With r2SCAN, we obtain for an O atom (bonded to 4 Zn; 3.24 Å from the defect) at an O vacancy (charge 0; the missing O was bonded to 1 Ga and 3 Zn; nearest metals Zn at 1.5 Å, Ga at 1.7 Å, Zn at 2.0 Å, Zn at 3.1 Å and Zn at 3.2 Å) in amorphous Ga-Zn oxide (Ga:Zn = 1:2) (remark: not checked against measurements; a learned potential made the glass; with the core hole its sign may differ) an initial-state chemical shift of the O 1s binding energy from its mean in the defect-free film of -0.21 eV and a ΔEB(O 1s, initial state) with respect to the same site in the defect-free cell of -0.04 eV.
With r2SCAN, we obtain for an O atom (bonded to 3 In and 1 Ga; 3.81 Å from the defect) at an O vacancy (charge +2; the missing O was bonded to 3 In and 1 Zn; nearest metals In at 2.2 Å, In at 2.2 Å, In at 2.4 Å, Zn at 2.9 Å and In at 3.6 Å) in amorphous 2:1:1 indium-gallium-zinc oxide (remark: not checked against measurements; a learned potential made the glass; includes a lasting rearrangement of the glass; without the cell's charged background, about 0.2 eV higher per unit of positive charge; with the core hole its sign may differ) an initial-state chemical shift of the O 1s binding energy from its mean in the defect-free film of 0.41 eV and a ΔEB(O 1s, initial state) with respect to the same site in the defect-free cell of -0.09 eV.
Calculations on an O atom (bonded to 2 In and 1 Ga; 2.61 Å from the defect) at interstitial H (charge -1; as H on metal; nearest metals Zn at 1.6 Å, In at 2.1 Å, Zn at 2.8 Å, In at 3.0 Å and Ga at 3.3 Å) in InGaZnO4 in the amorphous state with r2SCAN (remark: not checked against measurements; a learned potential made the glass; usually not the lowest form at this charge; without the cell's charged background, about 0.2 eV higher per unit of positive charge; with the core hole its sign may differ) yield an initial-state chemical shift of the O 1s binding energy from its mean in the defect-free film of -0.50 eV and a ΔEB(O 1s, initial state) with respect to the same site in the defect-free cell of -0.15 eV.
With r2SCAN, we obtain for an O atom (bonded to 1 In and 2 Ga; 2.09 Å from the defect) at an O vacancy (charge +2; the missing O was bonded to 2 In and 1 Zn; nearest metals In at 2.2 Å, In at 2.5 Å, Zn at 2.7 Å, Ga at 3.4 Å and Ga at 3.5 Å) in amorphous 1:3:2 indium-gallium-zinc oxide (remark: not checked against measurements; a learned potential made the glass; includes a lasting rearrangement of the glass; without the cell's charged background, about 0.2 eV higher per unit of positive charge; with the core hole its sign may differ) an initial-state chemical shift of the O 1s binding energy from its mean in the defect-free film of 0.19 eV and a ΔEB(O 1s, initial state) with respect to the same site in the defect-free cell of 0.36 eV.